Computed values

Al(C2H5)2I/Al3Ti(110) (Al-terminated) / rev-vdW-DF2 (remark: some starts fell apart, so it may be short-lived) / shortest bond from adsorbate Al to surface Ti 3.00 Å / shortest bond from adsorbate Al to surface Al 3.08 Å / shortest bond from adsorbate I to surface Al 2.72 Å / Al-C bond length within the adsorbate 2.02 Å / longest C-C bond length within the adsorbate 1.54 Å / Al-I bond length within the adsorbate 2.99 Å